| compound | case | method | remark | result |
|---|---|---|---|---|
| OH-terminated amorphous HfO2 (6.7 OH nm⁻²) | surface O atom (bonded to H and Hf, and to Ta of the adsorbate; donating an H bond to O; 0.1 Å below the adsorbate-free surface's top heavy atom) beside intact adsorbed Ta(NMe2)5, 0.84 nm⁻² coverage | r²SCAN ΔSCF on r²SCAN+rVV10 geometries | its lab check passed, but had no case like this; one small patch, and a learned potential made the glass; a bond of the surface opens | E_B(O 1s) (adsorbate-free surface E_vac = 0, calibrated to one experimental line) 535.47 eV; E_B(O 1s) − E_B(substrate O 1s) 1.12 eV; initial-state term of ΔE_B(O 1s) relative to the substrate line 0.52 eV; O 1s XPS shift due to final-state effects, measured from the substrate's own peak 0.60 eV |
| hydroxylated monoclinic ZrO2(-111) surface (4.5 bridging OH/nm²) | surface O atom (bonded to H, and to C of the adsorbate; 1.3 Å above the adsorbate-free surface's top heavy atom) beside reacted CF2 (split into CHFO (with OH from the slab, on Zr) and F (on Zr)), 0.75 nm⁻² coverage | PBEsol ΔSCF on r²SCAN+rVV10 geometries | its lab check passed, but had no case like this; other products may be lower; less sure, as electrons probably drifted into a level that the hole pulls down | E_B(O 1s) (adsorbate-free surface E_vac = 0, calibrated to one experimental line) 540.54 eV; E_B(O 1s) − E_B(substrate O 1s) 5.71 eV |
| (101) surface of α-cristobalite SiO2 with a single-silanol density of 4.9 nm⁻² | surface O atom (bonded to Si, and to Ir of the adsorbate; 0.4 Å below the adsorbate-free surface's top heavy atom) beside the adsorbed product of the step O-H* + Ir(MeCp)(chd) → O-Ir(chd)* + MeCpH (chd = 1,3-cyclohexadiene), 0.61 nm⁻² coverage | HSE06 ΔSCF on r²SCAN+rVV10 geometries | its lab check passed, but had no case like this; the product may have lower forms | E_B(O 1s) (adsorbate-free surface E_vac = 0, calibrated to one experimental line) 536.75 eV; E_B(O 1s) − E_B(substrate O 1s) -1.20 eV |
| OH-terminated amorphous Al2O3 (7.2 OH nm⁻²) | O atom (bonded to C and Hf, and to Al of the surface) of intact adsorbed Hf(OEt)4, 0.45 nm⁻² coverage | PBEsol ΔSCF on r²SCAN+rVV10 geometries | its lab check passed, but had no case like this; one small patch, and a learned potential made the glass; the surface is metastable, as it has a lower form; a bond of the surface opens | E_B(O 1s) (adsorbate-free surface E_vac = 0, calibrated to one experimental line) 536.27 eV; E_B(O 1s) − E_B(substrate O 1s) 0.23 eV |